{"compound": "an adlayer of RhCp on Rh(100)", "system": "1.16 nm² cell", "method": "rev-vdW-DF2", "remark": "not checked against measurements; at best metastable in rev-vdW-DF2; lies above a mixture of thinner and denser layers in rev-vdW-DF2", "E_form per adsorbate (mean, 4.3 nm⁻², reference states Rh(s), CH4(g), H2(g)) [eV]": 5.11}
{"compound": "atomic Si adsorbed on the Al/Cu-terminated (001) surface of η2-CuAl (axis setting b < c < a)", "system": "slab area 1.23 × 10⁻¹⁴ cm² per cell", "method": "optB88-vdW//rev-vdW-DF2", "remark": "not checked against measurements", "mean energy of formation per adsorbate from SiH4(g) and H2(g) at 0.8 per nm² [eV]": -0.40, "mean energy of formation per adsorbate from SiH4(g) and H2(g) at 2.4 per nm² [eV]": -0.24, "mean energy of formation per adsorbate from SiH4(g) and H2(g) at 4.1 per nm² [eV]": -0.17, "mean energy of formation per adsorbate from SiH4(g) and H2(g) at 10.6 per nm² [eV]": 0.03, "mean energy of formation per adsorbate from SiH4(g) and H2(g) at 12.2 per nm² [eV]": 0.04, "mean energy of formation per adsorbate from SiH4(g) and H2(g) at 14.6 per nm² [eV]": 0.06}